Simulation summary

OH-terminated α-cristobalite SiO2(101), 4.9 single SiOH/nm², reaction O-Cu(acac)* + N2H4 → O-Cu(NHNH2)* + Hacac (co-reactant's ligand exchange; following O-H* + Cu(acac)2 → O-Cu(acac)* + Hacac; the grafted Cu is bonded to one O of the surface), surface cell area 1.63 nm² | transition-state theory on RPBE//r²SCAN+rVV10 (remark: r2SCAN+rVV10 missed its lab check on barriers) | log10 of the rate of crossing the barrier in s⁻¹ (from the gas at 1 Torr, per free site, 300 °C) -4.2 | log10 of the rate of crossing the barrier in s⁻¹ (from the gas at 1 Torr, per free site, 400 °C) -3.3 | log10 of the rate constant of crossing the barrier in s⁻¹ (from the adsorbed state, 100 °C) -2.2 | log10 of the rate constant of crossing the barrier in s⁻¹ (from the adsorbed state, 200 °C) 1.0 | log10 of the rate constant of crossing the barrier in s⁻¹ (from the adsorbed state, 300 °C) 3.1 | log10 of the rate constant of crossing the barrier in s⁻¹ (from the adsorbed state, 400 °C) 4.6
Ge(111), with one H on each top Ge atom, etch step (*Ge)3GeCl + HF(g) → (*Ge)2GeClF + *GeH (HF breaking the Ge-Ge back bond), 1.25 nm² cell | transition-state theory on HSE06-D3(BJ)//r²SCAN+rVV10 (remark: r2SCAN+rVV10 missed its lab check on barriers) | log10 of the rate of crossing the barrier in s⁻¹ (from the gas at 1 Torr, per free site, 25 °C) -31.2 | log10 of the rate of crossing the barrier in s⁻¹ (from the gas at 1 Torr, per free site, 250 °C) -16.6 | log10 of the rate of crossing the barrier in s⁻¹ (from the gas at 1 Torr, per free site, 600 °C) -8.7 | log10 of the rate constant of crossing the barrier in s⁻¹ (from the adsorbed state, 25 °C) -26.1 | log10 of the rate constant of crossing the barrier in s⁻¹ (from the adsorbed state, 250 °C) -9.8